Simulation summary

With r²SCAN, we obtain for Mg-site Bi (next to 4 S) in orthorhombic Cd2Mg2S3Se in Pmm2, #25 (25% Bi) (remark: doubtful) a net spin moment of the cell of 1 μB.
With LDA, we obtain for hexagonal SrPd5 in P6/mmm, #191 a lattice constant a of 5.309 Å and a lattice constant c of 4.317 Å. Experimentally, it has a = 5.411, c = 4.416 Å (Cu5Ca type, X-ray diffraction).